When substitutional Sb at a Si dangling-bond site back-bonded to three N atoms near the SiO2/Si3N4 interface (6.8 angstroms inside the Si3N4 (amorphous) from interface 1) is calculated with HISS (remark: one site in one model; shallow levels aren't counted; the defect moves or rebonds away from this site), the stable charge state at the VBM of amorphous Si3N4 is 1 e and the stable charge state with the Fermi level at the conduction band minimum of a-Si3N4 is -2 e.